Simulation summary

[PBEsol] CdMgS2 (P3m1), (11-20) surface, 6.1 Å film: average nearest-neighbor distance = 2.418 Å, separation of the film's two opposite outermost atomic planes = 4.426 Å, shortest nearest-neighbor distance = 2.374 Å
[PBEsol] D022 VAl3 (I4/mmm), (100) surface, 5.6 Å film: average nearest-neighbor distance = 2.645 Å, separation of the film's two opposite outermost atomic planes = 3.887 Å, shortest nearest-neighbor distance = 2.569 Å
[LDA] InN (11-20), slab thickness = 3.5 Å: average nearest-neighbor distance = 2.029 Å, separation of the film's two opposite outermost atomic planes = 1.793 Å, shortest nearest-neighbor distance = 2.029 Å
[PBEsol] AlMg (001) (P2/m), slab thickness = 7.6 Å: average nearest-neighbor distance = 2.892 Å, separation of the film's two opposite outermost atomic planes = 5.285 Å, shortest nearest-neighbor distance = 2.845 Å
[PBE+D3(BJ)] rhombohedral Bi₂Se₃ (R-3m), 2D form, thickness 1 layer: average nearest-neighbor distance = 2.901 Å, distance between the outermost atomic planes = 7.042 Å, lattice constant a = 4.123 Å
[PBEsol] B2 AlPt (110) (Pm-3m), slab thickness = 17.3 Å: average nearest-neighbor distance = 2.603 Å, separation of the film's two opposite outermost atomic planes = 15.24 Å, shortest nearest-neighbor distance = 2.520 Å
[PBE] BaBi₂O₄, 2D form: average nearest-neighbor distance = 2.169 Å, distance between the outermost atomic planes = 6.510 Å, lattice constant a = 4.449 Å, b lattice parameter = 7.106 Å, mean Ba–neighbor distance (7 nearest neighbors) = 2.810 Å
[PBEsol] PbZnS2 (Cm), (010) surface, 3.7 Å film: average nearest-neighbor distance = 2.357 Å, separation of the film's two opposite outermost atomic planes = 1.713 Å, shortest nearest-neighbor distance = 2.251 Å
[PBE] Nb₂Se₃ (010) (P2₁/m), slab thickness = 5.2 Å: average nearest-neighbor distance = 2.534 Å, separation of the film's two opposite outermost atomic planes = 4.395 Å, shortest nearest-neighbor distance = 2.486 Å
[PBE] chalcopyrite AgGaSe2 (I-42d), (110) surface, 4.3 Å film: average nearest-neighbor distance = 2.418 Å, separation of the film's two opposite outermost atomic planes = 3.314 Å, shortest nearest-neighbor distance = 2.365 Å
[PBEsol] O₃PbS (010) (P2₁/m), slab thickness = 5.3 Å: average nearest-neighbor distance = 1.706 Å, separation of the film's two opposite outermost atomic planes = 4.800 Å, shortest nearest-neighbor distance = 1.490 Å
[PBE] CsCl-type AlRu (110), slab thickness = 10.6 Å: average nearest-neighbor distance = 2.588 Å, separation of the film's two opposite outermost atomic planes = 8.449 Å, shortest nearest-neighbor distance = 2.583 Å
[PBEsol] LiO₄Ti₂ (010) (Imm2), slab thickness = 4.0 Å: average nearest-neighbor distance = 1.890 Å, separation of the film's two opposite outermost atomic planes = 2.711 Å, shortest nearest-neighbor distance = 1.806 Å
[PBE] ilmenite NiO₃Ti (0001) (R-3), slab thickness = 13.8 Å: average nearest-neighbor distance = 1.894 Å, separation of the film's two opposite outermost atomic planes = 11.67 Å, shortest nearest-neighbor distance = 1.795 Å
[r2SCAN] InLu₂Pd₂ (100) (P4/mbm), slab thickness = 3.8 Å: average nearest-neighbor distance = 2.728 Å, separation of the film's two opposite outermost atomic planes = 2.338 Å, shortest nearest-neighbor distance = 2.713 Å
[PBE] gamma-CMo (11-20) (P-6m2), slab thickness = 8.8 Å: average nearest-neighbor distance = 2.129 Å, separation of the film's two opposite outermost atomic planes = 7.110 Å, shortest nearest-neighbor distance = 2.031 Å
[PBE+D3(BJ)] STeW (R3m), 2D form, N = 4 layers: average nearest-neighbor distance = 2.521 Å, distance between the outermost atomic planes = 22.62 Å, mean spacing of neighbouring layers = 6.405 Å
[PBEsol] Pb₆S₅Se (010) (C2/m), slab thickness = 18.9 Å: average nearest-neighbor distance = 2.835 Å, separation of the film's two opposite outermost atomic planes = 16.68 Å, shortest nearest-neighbor distance = 2.753 Å
[PBE] Ga2AlP2As (P3m1), (11-20) surface, 4.0 Å film: average nearest-neighbor distance = 2.332 Å, separation of the film's two opposite outermost atomic planes = 2.653 Å, shortest nearest-neighbor distance = 2.302 Å
[PBEsol] PtSnTe₄ (110) (Imma), slab thickness = 11.4 Å: average nearest-neighbor distance = 2.689 Å, separation of the film's two opposite outermost atomic planes = 8.819 Å, shortest nearest-neighbor distance = 2.626 Å
[PBE+D3(BJ)] HfSnS2Se2 (Pm), sheet, 1 layer: average nearest-neighbor distance = 2.582 Å, distance between the outermost atomic planes = 3.117 Å, lattice constant a = 3.663 Å, b lattice parameter = 6.547 Å
[PBEsol] AgInSe₂ (11-20) (P3m1), slab thickness = 8.6 Å: average nearest-neighbor distance = 2.554 Å, separation of the film's two opposite outermost atomic planes = 7.532 Å, shortest nearest-neighbor distance = 2.479 Å
[PBEsol] Zn6TeS2Se3 (C2), (100) surface, 17.9 Å film: average nearest-neighbor distance = 2.362 Å, separation of the film's two opposite outermost atomic planes = 16.32 Å, shortest nearest-neighbor distance = 2.265 Å
[PBEsol] AlN₅Sc₄ (100) (C2/m), slab thickness = 18.0 Å: average nearest-neighbor distance = 2.104 Å, separation of the film's two opposite outermost atomic planes = 16.70 Å, shortest nearest-neighbor distance = 1.877 Å